Calculated properties

Task: estimate the PET-OMat-S (machine-learned potential) result for hexagonal bismuth antimonide (P63mc, #186).
Answer: E − E(R3m) 116.0 meV/atom

Task: estimate the r2SCAN meta-GGA result for trigonal ordered Cd0.8Hg0.2Se (P3m1, #156) (ordered P3m1 structure with 20% unlike-atom pairs).
Answer: formation energy per atom -0.65 eV per atom

Q: What does r2SCAN meta-GGA give for ScGa3O6 (Cm) (+3% biaxial strain in the (001) plane, other dimensions held)?
A: The total energy per atom referenced to zero strain is 12.20 meV/atom and the average of the two in-plane principal stresses (tension taken as positive) is 4.618 GPa.

Q: What does PBE0 give for orthorhombic ordered Si0.5Sn0.5 (Pmma, #51)?
A: The computed VBM–CBM gap is 0.33 eV.

Task: estimate the MACE-MPA-0 (machine-learned potential) result for monoclinic Ti5ZrC2N2 (C2, #5).
Answer: incompressibility 198 GPa

Q: What does MACE-MPA-0 (machine-learned potential) give for tetragonal TiHfSr2O6 (P4/mmm, #123) (biaxially strained by -1.5% in the (001) plane)?
A: The average volume per atom is 12.9 A^3/atom.

Q: What does revPBE give for TiTaNbMo3 (Cmm2)?
A: The electronic DOS in a window of about ±0.2 eV centered on the Fermi energy is 0.899 states/eV per atom.

Task: estimate the r2SCAN meta-GGA result for YNbO4 (P-4m2) (remark: doubtful).
Answer: average electron effective mass 0.69 m0

Q: What does GGA-PBEsol give for monoclinic GaInBN3 (Cm, #8)?
A: The average volume per atom is 10.4 A^3/atom.

Task: estimate the r2SCAN meta-GGA result for half-Heusler BiNiLu.
Answer: average volume per atom 21.4 A^3/atom

Task: estimate the PBE+D4 result for BiSe3 (P4/mmm).
Answer: average volume per atom 25.6 A^3/atom

Task: estimate the r2SCAN meta-GGA result for orthorhombic Ge2ZrTiO6 (Pmm2, #25).
Answer: average volume per atom 13.3 A^3/atom

Task: estimate the r2SCAN meta-GGA result for trigonal W3Ti2HfN6 (P3m1, #156) (biaxially strained by +1% in the (0001) plane).
Answer: relative change in the (0001) interplanar spacing -0.559 %

Task: estimate the GGA-PBE result for trigonal ordered GaAs0.5Sb0.5 (P3m1, #156).
Answer: average volume per atom 26.9 A^3/atom

Task: estimate the GGA-PBE result for tetragonal NbHfC2 (P4/mmm, #123).
Answer: θ_D^el 637.8 K

Task: estimate the PET-MAD-S 1.6 (machine-learned potential) result for hexagonal chromium disilicide (uniaxial [0001] strain of -1.2%).
Answer: total energy per atom referenced to zero strain 1.809 meV/atom and axial stress under uniaxial loading (tensile positive) -4.261 GPa

Q: What does GGA-PBEsol give for tetragonal SnPbBa2O6 (P4/mmm, #123) (uniaxial [100] strain of -0.75%) (remark: doubtful)?
A: The electronic DOS in a window of about ±0.2 eV centered on the Fermi energy is 0.044 states/eV per atom.

Q: What does MS2 give for rhombohedral Ga2In3As2Sb3 (R3m, #160) (remark: doubtful: it includes the strain energy of another functional's geometry)?
A: The formation energy per atom is -0.07 eV per atom.

Task: estimate the PET-OMat-S (machine-learned potential) result for rhombohedral tantalum hemicarbide (R-3m, #166) (remark: without LO-TO splitting).
Answer: highest Γ-point phonon frequency 666 cm⁻¹

Task: estimate the GGA-PBEsol result for orthorhombic CuAgCo (Imm2, #44) (under an applied pressure of 1.5 GPa).
Answer: average v_F 2.239 10⁵ m/s, spin polarization near the Fermi level -76.25 % and maximum local spin moment 1.565 μB

Task: estimate the GGA-PBE result for monoclinic Sn2GeC (Pm, #6).
Answer: density 6.197 g/cm³, mean nearest-neighbour distance 2.197 angstrom, lattice parameter along the a axis 6.812 angstrom, b 3.394 angstrom, unit-cell edge length c 15.06 angstrom and lattice angle β of the conventional cell 97.45 degrees

Task: estimate the r2SCAN meta-GGA result for a 2D form of ordered W0.5Mo0.5S2.
Answer: ionization potential 6.03 eV

Q: What does MACE-MPA-0 (machine-learned potential) give for tetragonal Pd3Pt3Fe2 (P4mm, #99)?
A: The incompressibility is 206 GPa.

Q: What does HSE06 hybrid DFT give for monoclinic GaCuSiO4 (Cc, #9) (biaxially strained by -0.5% in the (001) plane)?
A: The computed E_g (direct) is 2.265 eV.